Calculated properties

When Sc2FeCuCo4C2 (space group I4/mmm) (at 8 GPa) is calculated with PBEsol, the volume is 10.5 Å³ per atom.

When TiSTe (space group R-3m) is calculated with r²SCAN+D3(BJ), the lowest optical phonon at the zone centre (negative if imaginary) is 24.46 cm⁻¹.

When FeNbV₂ (space group Fm-3m, cubic) is calculated with PBEsol, the elastic constant C44 is 71.44 GPa, the Poisson's ratio (Hill average) is 0.315, the longitudinal speed of sound in a polycrystal is 6.545 km/s, the transverse speed of sound in a polycrystal is 3.405 km/s and the elastic Debye temperature is 481.4 K.

We ran rev-vdW-DF2 on Al₂BPAs₂ (space group P3m1, trigonal) (at 12 GPa) and found that its calculated band gap is 0.42 eV.